Computed values

crystal; symmetry; functional; intraband plasma frequency ωp (isotropic average) [eV]; free-carrier plasma energy in the ab plane [eV]; intraband plasma energy for polarisation parallel to the c axis [eV]; bulk resistivity × MFP, directional mean [10⁻¹⁶ Ω m²]; (ρλ)_ab [10⁻¹⁶ Ω m²]; ρλ along the c-axis [10⁻¹⁶ Ω m²]
PtPdTe₄; P-3m1; r²SCAN; 4.395; 4.456; 4.271; 17.57; 17.23; 18.26